Calculated properties

When tripotassium arsenide (space group Fm-3m, no. 225) is calculated with HSE06, the calculated band gap is 1.4 eV.
When Cs$_{2}$AgTaSe$_{4}$ (space group Imm2, no. 44) is calculated with r2SCAN+rVV10, the V/N is 34 A^3/atom.
When Fe(OH)$_{2}$F (space group C222$_{1}$, no. 20) is calculated with HSE06, the calculated smallest direct gap is 4.67 eV.
We ran r2SCAN+rVV10 on Cs3CoCl5 (space group I4/mcm) and found that its calculated band gap is 2.2 eV.